DFT results

SrGa2B2N (I4/mmm), at 5 GPa by r2SCAN => lowest optical phonon frequency at Γ (imaginary shown as negative) 116.6 cm⁻¹
KCdSbI5Br (P1) by PET-MAD-S 1.6+D3(BJ) (machine-learned potential) => lowest optical phonon frequency at Γ (imaginary shown as negative) 21.24 cm⁻¹
Ta2CB (P-6m2) by LDA => lowest optical phonon frequency at Γ (imaginary shown as negative) 173.2 cm⁻¹
TiAg5 (P4/mmm), using the HfAg5 cell parameters by PBEsol => lowest optical phonon frequency at Γ (imaginary shown as negative) 60.32 cm⁻¹
Sr2AuAs (Fm-3m) by r2SCAN => lowest optical phonon frequency at Γ (imaginary shown as negative) 63.87 cm⁻¹
NbTiMo4 (Cmm2) by SevenNet-l3i5 (machine-learned potential) => lowest optical phonon frequency at Γ (imaginary shown as negative) 41.26 cm⁻¹
MgAg2SiSe4 (I-42m) by HSE06 => lowest optical phonon frequency at Γ (imaginary shown as negative) 43.31 cm⁻¹
distrontium cuprate (Sr2CuO3) (Immm), +2.4% (001) biaxial strain by PBEsol => lowest optical phonon frequency at Γ (imaginary shown as negative) 115.9 cm⁻¹